Calculated properties

optB86b-vdW on r2SCAN geometries run on titanium carbosilicide [P6_3/mmc, hexagonal], manganese diffusion via vacancies, on Si's site, paired with a vacancy of Si (remark: not checked against measurements; activation energies built on it missed their lab check) finished: activation energy for migration within the (001) plane = 0.79 eV, highest saddle-point energy for solute jumps, relative to the most stable solute–vacancy pair = 0.55 eV
ωB97M-V/C-PCM//B3LYP-D4 run on Si-Si bond oxidation by H2O2 in water (silicon cluster model Si(OH)3-SiH2SiH3), 3 further explicit waters, etchant at 1 mol/L, multistep oxidation (remark: this method missed its lab check; the change with temperature is unreliable) finished: log10 of the reaction rate per bond in 1/s from the Eyring equation at 80 °C with 1 M etchant = -5.1
ωB97X-D3(BJ) run on transition state for gas-phase oxidative addition of Si2H6 to IrH(CO)3 to give IrH(SiH3)2(CO)3, singlet path finished: breaking-bond distance r(Si–Si) = 2.40 angstrom, breaking-bond Si-Si bond order (Mayer) = 0.91, bond-forming Ir···Si distance = 2.92 angstrom
HSE run on indium gallium zinc oxide [P2/m, monoclinic], interstitial fluorine atom next to a hafnium atom occupying an indium lattice site (F_i–Hf_In), with its cations ordered, on the In site with 6 O neighbours at a mean 2.19 Å, net spin 1 μB at charge +1 and 0 μB at charge 0, in a metastable form at charge +1 (remark: such values missed their lab check) finished: effective phonon energy ħΩ in charge state +1, along the +1/0 configuration coordinate = 16 meV, relaxation energy in charge state 0, from the equilibrium geometry of charge state +1 = 1.89 eV, electron–phonon coupling strength (Huang–Rhys factor) in charge state 0, from the geometry of charge state +1 = 76, effective phonon energy ħΩ in charge state 0, along the +1/0 configuration coordinate = 23 meV, emission linewidth at 0 K for electron capture by the +1 charge state = 0.50 eV
HISS run on defect complex of an oxygen vacancy and an added fluorine atom near the a-La2O3/a-SiO2 heterointerface, 3.1 Å into the amorphous La2O3 from interface 1 (remark: one site in one model; not checked against measurements) finished: binding energy with respect to atomic F (positive = exothermic binding), q = +1 → +1 = 7.16 eV, binding energy with respect to atomic F (positive = exothermic binding), q = 0 → 0 = 7.16 eV, binding energy with respect to atomic F (positive = exothermic binding), q = -1 → -1 = 7.14 eV, energy released on binding a free F atom, with the Fermi level at the conduction-band minimum of amorphous La2O3 = 7.14 eV
HSE run on 4H-carborundum [P6_3mc, hexagonal], interstitial hydrogen atom next to a vanadium atom occupying a silicon lattice site, 4H polytype, charge +1, spin 1/2, on the quasi-cubic site of Si, about C1 symmetry, nucleus: Si with 4 C at 1.85 to 1.95 Å and 1 V at 2.62 Å, 2.62 Å from the atom with the most spin (remark: the isotropic part lacks core polarization) finished: ²⁹Si A-tensor principal component of least magnitude = -31.5 MHz, intermediate-magnitude principal value of the ²⁹Si hyperfine tensor = -32.3 MHz, largest-magnitude principal component of A(²⁹Si) = -35.3 MHz
r²SCAN run on In-Ga-Zn oxide (amorphous, 2:1:2 metal atomic ratio), In atom (bonded to 5 O; 3.93 Å from the defect) at an O vacancy with one H 2.1 Å away (charge -1; as H on metal; the missing O was bonded to 3 In and 1 Zn; the metals nearest to the vacant site are Zn at 1.7 Å, In at 1.7 Å, In at 2.1 Å, In at 2.6 Å and Zn at 3.6 Å) (remark: not checked against measurements; a learned potential made the glass; it may ionize in a larger cell; metals trap two of the electrons, and in HSE06 such forms are almost never as stable as charge +1; without the cell's charged background, about 0.2 eV higher per unit of positive charge; with the core hole its sign may differ) finished: initial-state chemical shift of the In 1s binding energy from its mean in the defect-free film = -0.26 eV, ΔE_B(In 1s, initial state) with respect to the same site in the defect-free cell = -0.28 eV
rev-vdW-DF2 run on amorphous Al2O3 with 7.2 OH per nm², band of the O-H stretch of OH bonded to two Al (the lower in wavenumber of 2 such; one mode per cell), 1.1 nm² cell (remark: one small patch, and a learned potential made the glass) finished: bond length averaged over the stretching bonds = 0.978 angstrom